Calculated properties

crystal & symmetry & case & functional & result \\
\hline
SrBiO3 & P21/c & - & r2SCAN & one-dimensional rms displacement of Sr atoms at 0 K 0.043 Å; one-dimensional rms displacement of Bi atoms at 0 K 0.029 Å; one-dimensional rms displacement of O atoms at 0 K 0.065 Å \\
Na2Ni3(PO4)2(OH)2 & No. 12 & - & r2SCAN+U & RMS atomic displacement (Na, a axis, 298 K) 0.130 Å; b-axis RMS displacement of Na at 298 K 0.219 Å; rms displacement of Na along c at 298 K 0.125 Å; RMS atomic displacement (Ni, a axis, 298 K) 0.083 Å; b-axis RMS displacement of Ni at 298 K 0.069 Å; rms displacement of Ni along c at 298 K 0.071 Å \\
GdOBr & No. 129 & - & r2SCAN+rVV10 & total magnetic moment per atom 0.00 μB/atom \\
CdGaAsS & No. 160 & electron transport & HSE06 with spin–orbit coupling & largest ratio of power factor to scattering time at 300 K 1.2 ×10¹⁰ W/(m K² s); largest ratio of power factor to scattering time at 600 K 3.2 ×10¹⁰ W/(m K² s); largest ratio of power factor to scattering time at 900 K 5.8 ×10¹⁰ W/(m K² s) \\